Computed values

r2SCAN meta-GGA run on alpha-ZrSb2, (211) facet finished: E_surf = 0.90 J m-2
RPBE run on Pd8Ge (I4/mmm), (301) facet finished: E_surf = 0.99 J m-2